DFT results

Task: estimate the r²SCAN result for an O atom (bonded to 1 In and 2 Zn; 2.64 Å from the defect) at an O vacancy holding two H (charge +2; as one H on metal and a hydroxyl; the missing O was bonded to 2 Ga and 1 Zn; nearest metals Ga at 1.8 Å, Zn at 2.0 Å, Ga at 2.7 Å, Zn at 3.1 Å and Zn at 3.6 Å) in InGaZnO4 (amorphous, low density, 5.24 g/cm³) (remark: such values missed their lab check; a learned potential made the glass).
Answer: ¹⁷O quadrupole coupling C_Q (eQV_zz/h) 4.01 MHz and quadrupolar asymmetry parameter η_Q 0.46